Computed values

Within PBEsol, a (11-20) slab of ordered Sn0.5Ge0.5 [R-3m] (4.3 Å film, hydrogen-capped) is found to have a distance between the film's outermost nuclei other than H of 2.263 Å and a shortest distance between two atoms other than H of 2.442 Å.